formula; space group; functional; result
SnZn₂; Imm2, No. 44; r²SCAN; "shortest Zn–Zn bond length 2.61 Å; Zn–Sn nearest-neighbor distance 2.71 Å"
Ru₆SnTi₅; Immm, No. 71; r²SCAN; "Ti–Ru nearest-neighbor distance 2.64 Å; Ru–Sn nearest-neighbor distance 2.71 Å"
Nb2V3Mo6; C2/m; r²SCAN; "shortest Mo–Mo bond length 2.63 Å; V–Mo nearest-neighbor distance 2.65 Å; Nb–V nearest-neighbor distance 2.72 Å"
Cs₂O₈P₂Pu; P3̄m1, No. 164; r²SCAN; "P–O nearest-neighbor distance 1.51 Å; Pu–O nearest-neighbor distance 2.23 Å; Cs–O nearest-neighbor distance 2.95 Å"
Ce6CrSi2S14; P1; r²SCAN; "Si–S nearest-neighbor distance 2.10 Å; Cr–S nearest-neighbor distance 2.48 Å; Ce–S nearest-neighbor distance 2.82 Å"
Fr2AgScBr6; Fm-3m; r²SCAN+rVV10; "Sc–Br nearest-neighbor distance 2.65 Å; Ag–Br nearest-neighbor distance 2.83 Å; Fr–Br nearest-neighbor distance 3.88 Å"
HfIrPdZn; F4̄3m, No. 216; r²SCAN; "Hf–Ir nearest-neighbor distance 2.73 Å; Hf–Pd nearest-neighbor distance 2.73 Å; Ir–Zn nearest-neighbor distance 2.73 Å"
BaLiMnS₃; P2₁/m, No. 11; r²SCAN; "Mn–S nearest-neighbor distance 2.33 Å; Li–S nearest-neighbor distance 2.34 Å; Ba–S nearest-neighbor distance 3.16 Å"
Ag₃LaY₂; P4/mmm, No. 123; r²SCAN; "Y–Ag nearest-neighbor distance 3.10 Å; La–Ag nearest-neighbor distance 3.34 Å"
N₅Zr₄; I4/m, No. 87; r²SCAN; Zr–N nearest-neighbor distance 2.18 Å
Au₈CaZn₄; I4/mmm, No. 139; r²SCAN; "Au–Zn nearest-neighbor distance 2.67 Å; Ca–Au nearest-neighbor distance 3.05 Å"
Ba₂GaRh; R3m, No. 160; r²SCAN+rVV10; "Rh–Ga nearest-neighbor distance 2.53 Å; Ba–Rh nearest-neighbor distance 3.34 Å; Ba–Ga nearest-neighbor distance 3.35 Å"
Ga₂MgRh₂; P4/mbm, No. 127; r²SCAN; "Rh–Ga nearest-neighbor distance 2.51 Å; Mg–Ga nearest-neighbor distance 2.79 Å"
MnPdRhSn; I4̄m2, No. 119; r²SCAN; "Mn–Pd nearest-neighbor distance 2.74 Å; Mn–Rh nearest-neighbor distance 2.74 Å; Rh–Sn nearest-neighbor distance 2.74 Å"
Ce₃K₄LaS₈; R3̄m, No. 166; r²SCAN+rVV10; "Ce–S nearest-neighbor distance 2.88 Å; La–S nearest-neighbor distance 2.90 Å; K–S nearest-neighbor distance 3.21 Å"
C₁₂H₁₁N₃O₄; P2₁, No. 4; r²SCAN+rVV10; "H–N nearest-neighbor distance 1.02 Å; C–H nearest-neighbor distance 1.08 Å; O–N nearest-neighbor distance 1.23 Å; C–O nearest-neighbor distance 1.26 Å; C–N nearest-neighbor distance 1.33 Å; shortest C–C bond length 1.37 Å"
Rb3CaCe2Se6; C2/m; r²SCAN+rVV10; "Ce–Se nearest-neighbor distance 2.92 Å; Ca–Se nearest-neighbor distance 2.99 Å; Rb–Se nearest-neighbor distance 3.40 Å"
Nb₁₁W; Immm, No. 71; r²SCAN; "Nb–W nearest-neighbor distance 2.81 Å; shortest Nb–Nb bond length 2.83 Å"
CuNa₂O₆Pd₂; C2/m, No. 12; r²SCAN; "Cu–O nearest-neighbor distance 1.94 Å; Pd–O nearest-neighbor distance 2.00 Å; Na–O nearest-neighbor distance 2.36 Å"
Br₈CoLi₃Na₃; R3̄m, No. 166; r²SCAN+U+rVV10; "Co–Br nearest-neighbor distance 2.64 Å; Li–Br nearest-neighbor distance 2.74 Å; Na–Br nearest-neighbor distance 2.89 Å"
Hf₃MnSb₂Zr₃; P6̄2m, No. 189; r²SCAN; "Hf–Mn nearest-neighbor distance 2.63 Å; Hf–Sb nearest-neighbor distance 2.99 Å; Zr–Sb nearest-neighbor distance 3.01 Å"
NiRh₄Sn₃Sr₂; P4̄m2, No. 115; r²SCAN; "Ni–Rh nearest-neighbor distance 2.58 Å; Rh–Sn nearest-neighbor distance 2.58 Å; Sr–Rh nearest-neighbor distance 3.38 Å"
Au₁₂Pd₃Zn; P4/mmm, No. 123; r²SCAN; "shortest Au–Au bond length 2.84 Å; Au–Zn nearest-neighbor distance 2.84 Å; Pd–Au nearest-neighbor distance 2.87 Å"
Ni4CuZn3; R-3m; r²SCAN; "Ni–Zn nearest-neighbor distance 2.43 Å; Ni–Cu nearest-neighbor distance 2.46 Å"
AlCoCrRu; F4̄3m, No. 216; r²SCAN; "Co–Al nearest-neighbor distance 2.53 Å; Cr–Co nearest-neighbor distance 2.53 Å; Cr–Ru nearest-neighbor distance 2.53 Å"
F₂Fe; C2/m, No. 12; r²SCAN+U; Fe–F nearest-neighbor distance 1.99 Å
AlLa₂Zn₂; C2/m, No. 12; r²SCAN; "shortest Zn–Zn bond length 2.54 Å; Zn–Al nearest-neighbor distance 2.59 Å; La–Zn nearest-neighbor distance 3.16 Å"
TlV2Br6; C2/m; r²SCAN+U+rVV10; "V–Br nearest-neighbor distance 2.58 Å; Tl–Br nearest-neighbor distance 3.21 Å"
EuF₈Li₂Y; I4̄, No. 82; r²SCAN; "Li–F nearest-neighbor distance 1.89 Å; Y–F nearest-neighbor distance 2.25 Å; Eu–F nearest-neighbor distance 2.30 Å"
C₂H₆N₄S₂; C2/c, No. 15; r²SCAN+rVV10; "H–N nearest-neighbor distance 1.01 Å; C–N nearest-neighbor distance 1.32 Å; C–S nearest-neighbor distance 1.69 Å"
Ce₆Os₂Pb; C2/m, No. 12; r²SCAN; "Ce–Os nearest-neighbor distance 2.45 Å; shortest Ce–Ce bond length 2.74 Å; Ce–Pb nearest-neighbor distance 3.36 Å"
Ge₂SSeY₄; P2/m, No. 10; r²SCAN; "Y–Ge nearest-neighbor distance 2.85 Å; Y–S nearest-neighbor distance 2.92 Å; Y–Se nearest-neighbor distance 2.95 Å"